Calculated properties

methylated amorphous SiO2 model of SiOCH (2.8 × 10¹⁴ Si-CH3/cm², 1.4 × 10¹⁴ OH/cm²) following chemisorption by O-H* + MoCl5 → O-MoCl4* + HCl, reaction MoCl4* + H2 → MoHCl3* + HCl, A = 1.45 nm², P = 10 Pa / transition-state theory on HSE06-D3(BJ)//r2SCAN+rVV10 (remark: not checked against measurements; from a constrained structure, not a true saddle; one patch of a glass that a learned potential made; the reference surface relaxed to a lower form; the slab may have a lower form; with estimated vibrations) / Arrhenius activation energy of the surface reaction starting from the adsorbed state at 250 °C: 0.58 eV / log10 of the surface reaction rate constant relative to the adsorbed state, k in s⁻¹, T = 250 °C: 5.1 / lg of the reactive collision probability at the surface at 250 °C: -7.1
amorphous InGaZnO4, Ga atom (bonded to 4 O; 2.92 Å from the defect) at interstitial H (charge -1; as a hydroxyl; nearest metals Ga at 2.5 Å, Ga at 2.5 Å, Ga at 2.8 Å, Ga at 2.9 Å and In at 3.0 Å) / LAK on r2SCAN geometries (remark: such values missed their lab check; a learned potential made the glass; metals trap two of the electrons, and in HSE06 such forms are almost never as stable as charge +1; includes a lasting rearrangement of the glass; the sign means little, as η is near 1) / nuclear quadrupole coupling constant C_Q of ⁷¹Ga: 13.2 MHz